AlI3(ads) on (Al,Sc)-terminated Al3Sc(111) with N(CH3)2(ads) already present at 4.3 nm⁻², slab cell with a surface area of 1.16 nm² / r2SCAN+rVV10//rev-vdW-DF2 (remark: the same calculation in rev-vdW-DF2 missed its lab check on clean surfaces; an adsorbed state may be short-lived; it binds differently on the clean surface) / adsorption energy difference from the bare surface (positive if weaker): 1.78 eV
amorphous gallium-zinc oxide (2:1 Ga:Zn), O atom (bonded to 2 Ga and 1 Zn; 3.40 Å from the defect) at interstitial H (charge -1; as a hydroxyl; nearest metals Ga at 2.5 Å, Zn at 2.5 Å, Zn at 2.5 Å, Zn at 2.6 Å and Ga at 2.7 Å) / r2SCAN (remark: such values missed their lab check; a learned potential made the glass; metals trap two of the electrons; includes a lasting rearrangement of the glass) / ¹⁷O quadrupole coupling constant (C_Q): 5.32 MHz / η (EFG): 0.32
the reactant complex of the gas-phase ligand exchange SiH2(CH3)2 + BH3 → SiH3CH3 + BH2CH3, singlet / ωB97M-V//ωB97X-D3(BJ) (remark: not checked against measurements) / relative enthalpy at 298 K (vs. separated reactants): -58.1 kJ/mol
(100) surface of molybdenum, initially bare, with 15.2 fluorine atoms added per square nanometer, recoil ejection of MoF3 from the surface, kick along the outward normal to the group MoF3 as a whole with ligands that it shared with its neighbours, which has 9 Mo-Mo and 3 F-Mo bonds to the surface and whose Mo lies 1.35 Å below the highest atom, 0.79 nm² cell at 0 K / r2SCAN (remark: this method missed its lab check on differences between elements' cohesive energies) / rigid separation energy of neutral MoF3 from the surface (no atoms relaxed): 8.50 eV
luzonite Ga0.75Al0.25As, F_As, chemically ordered alloy / r2SCAN / Bader charge of the F atom in charge state +2: -0.92 e / Bader charge of the F atom in charge state 0: -0.93 e / Bader charge of the F atom in charge state -2: -0.94 e
gas-phase dissociation MgCp(NEt2)⁻ → Mg(NEt2) + Cp⁻ / ωB97M-V//ωB97X-D3(BJ) (remark: not checked against measurements; the ion is at best metastable) / energy change on dissociation at 0 K: 1.71 eV
amorphous indium-gallium oxide (1:2 In:Ga), Ga atom (bonded to 5 O; to 6 O without the defect; 2.01 Å from the defect) at an O vacancy (charge +2; the missing O was bonded to 2 In and 1 Ga; nearest metals Ga at 2.0 Å, In at 2.1 Å, In at 2.5 Å, In at 3.0 Å and In at 3.2 Å) / r2SCAN (remark: not checked against measurements; a learned potential made the glass; without the cell's charged background, about 0.2 eV higher per unit of positive charge; with the core hole its sign may differ) / initial-state chemical shift of the Ga 1s binding energy from its mean in the defect-free film: 0.17 eV / Ga 1s binding energy shift without final-state effects, relative to the same atom in the absence of the defect: 0.45 eV
monoclinic ZrO2, Nb_Zr–Ge_Zr, charge -2, spin 1/2, about C1 symmetry, nucleus: O with 1 Nb at 2.15 Å and 3 Zr at 2.17 to 2.28 Å, 2.15 Å from the atom with the most spin / DD-PBE0 on HSE06 geometries / ¹⁷O A_iso: 1.48 MHz / ¹⁷O dipolar hyperfine coupling T (A∥ = a_iso + 2T): -3.25 MHz / e²qQ/h for ¹⁷O: -1.05 MHz / net spin within the atom's Voronoi cell: 0.028 electrons
bilayer of H-MoSTe (S-Mo-Te from the bottom) on H-MoSTe (Te-Mo-S from the bottom) in AbA AbA stacking, bottom-up stacking notation, uppercase anions / rev-vdW-DF2 (remark: not checked against measurements; sensitive to the choice of valence shells) / energy relative to AbA BcB stacking: 89.47 meV per unit cell / vertical distance between the nearest atomic planes of adjacent layers: 3.585 angstrom
gaseous SnF4(NHMe2), name: (dimethylamine)tetrafluorotin / binary-encounter-Bethe (BEB) theory on G0W0 levels//ωB97X-D3(BJ) (remark: not checked against measurements) / electron energy at the ionization cross section maximum: 96 eV
amorphous indium-gallium oxide (1:5 In:Ga), O atom (bonded to 2 In and 2 Ga at 1.93 to 2.40 Å), defect-free, melt-quenched sample 7 / r2SCAN (remark: such values missed their lab check; a learned potential made the glass; the sign means little, as η is near 1) / ¹⁷O quadrupole coupling constant (C_Q): 2.64 MHz / η (EFG): 1
Si etch reaction in which OH⁻(aq) accompanied by N(CH3)4⁺(aq) cleaves the Si-Si bond of the model cluster Si(SiH3)3-SiH3, 3 more waters included explicitly, 1 mol dm⁻³ etchant with its components already associated, proceeds associatively / PBE0-D3(BJ)/SMD//B3LYP-D4 (remark: this method missed its lab check) / ΔG‡ at 25 °C (maximum rise in G from the reactants or any prior minimum): 64.2 kJ/mol / base-10 logarithm of the per-bond Eyring rate in s⁻¹ at 25 °C and a pre-associated etchant concentration of 1 mol L⁻¹: 1.6
a shorted capacitor of tetragonal (P4mm) BaTiO3 (001) on SrO-ended SrRuO3(001) and under Al(001), 17 cation planes thick, ending in TiO2, cubic perovskite SrRuO3 and fcc Al strained to fit the film, abrupt single-domain model, polarized away from the top interface / r2SCAN+rVV10 (remark: not checked against measurements; an electrode reconstructed; carriers spilled into the film in r2SCAN+rVV10, so barriers and fields reflect a pinned band edge, not the interface) / zero-field P_⊥ of the film-center structure: 37.6 μC cm⁻²
H2O2(a) → OOH(a) + H(a) on the Rh(111) surface with a preadsorbed chlorine density of 6.0 atoms/nm², slab cell with a surface area of 1.01 nm² / rev-vdW-DF2 / d(O–H) at the transition state for the bond being cleaved: 1.51 angstrom / magnitude of the imaginary frequency at the transition state in the rigid-slab approximation: 509 cm⁻¹ / net adsorbate charge at the transition state from Bader analysis: -0.21 e / E_ZPE(TS) − E_ZPE(IS): -0.19 eV
(101) surface of α-cristobalite SiO2 with 4.9 Q³ silanols/nm², band of the O-H stretch of weakly hydrogen-bonded OH bonded to Si (the higher in wavenumber of 2 such; 2 modes per cell) at the reacting site before the step O-H* + Hf(NEtMe)4 → O-Hf(NEtMe)3* + HNEtMe, 1.6 nm² per periodic cell / rev-vdW-DF2 (remark: not checked against measurements) / I_IR per cell (E ⊥ surface): 6.0 km/mol
β-Si3N4, Mg_Si–Ge_Si, charge -1, spin 1/2, about Cs symmetry, nucleus: Si with 4 N at 1.72 to 1.74 Å, 3.41 Å from the atom with the most spin, mean of 2 alike / DD-PBE0 on HSE06 geometries (remark: the isotropic part lacks core polarization) / isotropic hyperfine constant a(²⁹Si): 3.62 MHz / anisotropic part b of the silicon-29 hyperfine interaction (where A∥ = a + 2b): -0.43 MHz